DFT results

1. bare Mo(110) surface, reaction Ti(NMe2)4 → Ti(NMe2)3* + NMe2* (dissociative adsorption), 1.12 nm² cell: r²SCAN+rVV10 qB(reacting Mo, TS) 0.02 e, qB(reacting Ti, TS) 1.73 e, qB(reacting N, TS) -1.20 e